First-principles data

a free-standing brookite TiO2(001) slab with 6 cation layers (indices based on a 9.2 × 5.4 × 5.1 Å unit cell, +2% in-plane biaxial strain, no adsorbates) was studied in PBEsol on r²SCAN+rVV10 geometries (remark: not checked against measurements), where its surface energy (mean of both faces, relative to the equally strained crystal) equals 0.94 J/m2 and its magnitude of the difference between its faces' vacuum levels equals 0.00 eV.
an unsupported 3-cation-layer Hf0.5Zr0.5O2 (011) slab cleaved from the monoclinic P21/c phase (Hf and Zr alternating from plane to plane, clean and uncapped) was studied in HSE06 on r²SCAN+rVV10 geometries (remark: not checked against measurements), where its surface energy (mean of both faces) equals 1.61 J/m2, its energy relative to the bulk monoclinic (P21/c) phase equals 1261.3 meV per cation and its magnitude of the difference between its faces' vacuum levels equals 0.80 eV.
Within r²SCAN on r²SCAN+rVV10 geometries, an unsupported monoclinic θ-Al2O3(100) film (C2/m, 6 cation layers) (Miller indices referred to a 11.8 × 2.9 × 5.6 Å cell, 2×1 surface cell, 2 HCl adsorbed per 33 Å² cell on each surface) (remark: not checked against measurements) is found to have a surface energy (mean of both faces, relative to the crystal and free HCl at 0 K) of 0.36 J/m2, an energy relative to the bulk α (corundum, R-3c) phase and free HCl at 0 K of 115.4 meV per cation, an energy of the crystal that it was cut from relative to the bulk α (corundum, R-3c) phase of 54.6 meV per cation and an energy change from the bare film (per HCl taken up, negative if favorable) of -0.445 eV.
NiSi(100) surface (Pnma) (outer planes as cut: Si/Ni/Ni/Si at depths of 0.0/0.9/1.0/1.9 Å, axes: 5.2 × 3.4 × 5.6 Å) was studied in rev-vdW-DF2 (remark: not checked against measurements), where its surface energy equals 2.34 J/m2.